According to DFT-r2SCAN, a freestanding 0.67-nm-thick (110)-oriented thin film of Rh (Fm-3m) (slab of 5 atomic layers, ordered O adlayer (9.8 atoms/nm²) on the top surface, 300 K, transport along [001]) (remark: not checked against measurements; magnetic here, unlike the bulk, perhaps spuriously; functionals differ widely on its moments) has a Sharvin conductance per unit width of 6.82 G₀/nm, a ballistic conductance per unit area of 0.785 ×10¹⁵ S/m², a ballistic conductance per area normalized to the bulk value of 0.330, a σ/σ_bulk in the constant relaxation time approximation with τ = τ_bulk of 0.117, a majority-spin ballistic conductance fraction G_maj/(G_maj + G_min) of 49 % and a ballistic conductance normalized to the clean-film value in the same crystallographic direction of 0.505.
According to PBEsol + non-self-consistent spin-orbit coupling on rescaled r2SCAN geometries, a freestanding 0.77-nm-thick (100)-oriented thin film of Ir (Fm-3m) (slab of 4 atomic layers, ordered Cl adlayer (6.7 atoms/nm²) on the top surface, 300 K, transport along [011]) (remark: not checked against measurements) has a Sharvin conductance per unit width of 12.8 G₀/nm, a ballistic conductance per unit area of 1.29 ×10¹⁵ S/m², a ballistic conductance per area normalized to the bulk value of 0.665, a σ/σ_bulk in the constant relaxation time approximation with τ = τ_bulk of 0.377 and a ballistic conductance normalized to the clean-film value in the same crystallographic direction of 0.691.